First-principles data

compound	symmetry	case	method	remark	result	experiment
Nb2O7V2	C2/m	-	PET-OMat-S (machine-learned potential)	-	GH 33.77 GPa; E_VRH 90.42 GPa; Poisson's ratio (Voigt–Reuss–Hill average) 0.339; polycrystalline longitudinal elastic wave velocity vl 5.800 km/s; transverse wave speed cT in a polycrystalline solid 2.864 km/s; Debye temperature from elastic wave velocities 391.2 K	-
TiNiPb	F-43m	on the lattice of TiPtPb	r²SCAN	-	bulk elastic modulus 59 GPa	-
C4Mn3	Immm	in the Mn3B4 lattice	PBEsol	-	mean density of states in a window of roughly ±0.2 eV centred on EF 0.689 states/eV per atom; spin polarization near EF 10.01 %; highest spin moment of any atom 2.058 μ_B	-
C4CrTi3	Cmmm	-	r²SCAN	-	mean density of states in a window of roughly ±0.2 eV centred on EF 0.252 states/eV per atom; spin polarization near EF 46.81 %; highest spin moment of any atom 2.021 μ_B	-
ordered Mg0.875Zn0.125	P-6m2	+1% strain along [1-100], no Poisson relaxation	LDA	doubtful	mean density of states in a window of roughly ±0.2 eV centred on EF 0.297 states/eV per atom	-
Ca2Hf2O3S3	Fmm2	-	GAM	doubtful: it includes the strain energy of another functional's geometry	enthalpy of formation -2.09 eV/atom	-
O8S2Sn	C2/m	at a pressure of 2 GPa	DD-RSH-CAM	-	calculated Eg 7.25 eV	-
Bi2SnZn	P4/mmm	-	LDA	doubtful: it includes the strain energy of another functional's geometry	enthalpy of formation 0.21 eV/atom	-
Ca8Ir	Fm-3m	-	PBEsol	without LO-TO splitting	highest-frequency Γ mode without LO–TO splitting 228 cm-1	-
O3RuSr	Imma	(010) biaxial strain, ε = -1%	r²SCAN	-	a 5.479 Å; cell parameter along the b axis 7.879 Å; cell length c 5.574 Å; D_calc 6.533 g/cm^3; mean nearest-neighbor separation 2.077 Å; shortest Ru–X distance (X in the first shell) 1.972 Å	unstrained O3RuSr (orthorhombic, Pnma): density 6.484 g/cm³
CsNa2SbSe4	I-42m	ε_[100] = -0.8%, uniaxial	PBEsol	-	direction-averaged hole mass mh (harmonic mean) 1.921 m₀; E(ε) − E(0) 0.204 meV per atom; uniaxial stress (+ tensile, − compressive) -0.219 GPa	-
ordered LaP0.8Sb0.2	R-3m	-	r²SCAN	-	enthalpy of formation -1.76 eV/atom	-